DFT results

Formula; System; Method; Remark; μ_C in the PAW sphere at defect charge state q = 0 [μ_B]
Y3Al5O12 garnet; C_Y; r2SCAN; this charge state isn't settled; 0.46